Task: estimate the MACE-MPA-0 (machine-learned potential) result for Cu$_{5}$Al$_{2}$Si in I4/mmm, tetragonal (remark: without LO-TO splitting).
Answer: highest zone-center phonon frequency 366 cm-1

Task: estimate the r2SCAN+rVV10 result for the (110) surface of Mn2IrAl in F-43m (8.3 Å film).
Answer: surface energy 2.09 J/m2